* amorphous InGaZnO4 (cooled at 270 K/ps), H atom (neighbours Ga at 1.52 Å (which has 3 O); nearest O at 2.46 and 2.69 Å) at an O vacancy holding two H (charge 0; as two H on metals; the missing O was bonded to 2 In and 1 Ga; nearest metals Ga at 1.8 Å, In at 2.3 Å, Zn at 2.8 Å, In at 2.9 Å and Zn at 3.5 Å): LAK on r²SCAN geometries (remark: such values missed their lab check, which had only other elements; a learned potential made the glass; includes a lasting rearrangement of the glass) quadrupole coupling C_Q of ²H 0.090 MHz, field-gradient asymmetry η 0.06
* Cl in place of an interfacial Sc atom in the Al$_{3}$Sc(111)/Ru(0001) coincidence cell, area per solute 0.87 nm², surface cell ratio 3:13, relative rotation 16.1°, residual Ru strain 2.7% / 2.7%: DFT-PBEsol (remark: the same calculation in r2SCAN missed its lab check; an idealized interface, with no sites tried inside the Ru; the conductor would break within itself first) Rice-Wang change in the work of separation per solute atom (negative if embrittling) (solute on the Ru fracture surface) -1.67 eV
* a single P adatom on Co(0001): r²SCAN+rVV10 (remark: this method missed its lab check on barriers; the program warned about an electronic state) hopping diffusion barrier in the easiest direction 0.092 eV
* dissociation of adsorbed CCH$_{2}$CH$_{2}$CH(O)CHC into adsorbed CCH$_{2}$CHCH(O)CHC and H on Ru(0001): harmonic transition-state theory on optB88-vdW//rev-vdW-DF2 (remark: the same calculation in rev-vdW-DF2 missed its lab check on barriers) log10 of the forward rate constant in s⁻¹ (200 °C) 2.7, log10 of the forward rate constant in s⁻¹ (300 °C) 4.6, log10 of the forward rate constant in s⁻¹ (400 °C) 6.0, log10 of the backward rate constant in s⁻¹ (300 °C, per site at unit coverages) 7.1